First-principles data

When the (11-20) surface of Mg2Cd3SeTe4 (space group R3m, #160) (thickness t = 9.0 Å) is calculated with GGA-PBEsol, the E_vac − E_VBM is 5.58 eV.
We ran r²SCAN on the (100) surface of LaInOSe2 (space group P4/nmm, #129) (thickness t = 8.2 Å) and found that its electron affinity (EA) is 3.06 eV.
We ran PET-OMat-S (machine-learned potential) on the (001) surface of MnIr4 (space group I4/m, #87) (thickness t = 7.6 Å) (remark: not the ground state) and found that its surface energy is 2.86 J/m2.
We ran HLE17 on Li2UBr6 (space group P-31c, #163) (remark: not the ground state) and found that its highest spin moment of any atom is 2.390 μB.
When the point defect Cu_{Ag} in SrAg2Al5 (space group Immm, #71) (1/8 substitution) is calculated with GGA-PBEsol, the density of states within about 0.4 eV of the Fermi energy is 0.292 states/eV per atom.
When Cs2SrSn2S4 (space group C2/m, #12) is calculated with rSCAN, the calculated minimum vertical band gap is 1.223 eV.
We ran GGA-PBEsol on the point defect Hf_{U} in UAgCu4 (space group F-43m, #216) (1/4 substitution) (remark: not the ground state) and found that its substitution energy E_sub is -1.97 eV.
When Au substituting for Cu in Mg5CuO6 (space group C2/m) (1 in 4) is calculated with MVS (remark: doubtful: a missing or small moment may come from starting with too little spin, or none), the net magnetic moment of the simulation cell (spin only) is 2 μB.